Simulation summary

r2SCAN+rVV10 run on AlN (wurtzite), La content 33.3% of cation sites, (0001)-oriented film at 0% biaxial strain, single Al32La16N48 special quasirandom structure, monodomain (remark: this method missed its lab check) finished: d33,f along the film normal = 4.81 pm/V
PBE0-D3(BJ)//ωB97X-D3(BJ) run on gas-phase ion-pair formation e⁻ + MoO2(NEtMe) → MoO2⁻ + NEtMe⁺ (rearranged) + e⁻ (remark: not checked against measurements) finished: thermodynamic energy threshold E_thr at 0 K = 7.02 eV